Simulation summary

Crystal & Space group & Functional & Mean distance from the Ba site to its 10 nearest neighbours [Å] \\
\hline
BaAs2 & P21/m & r2SCAN & 3.463 \\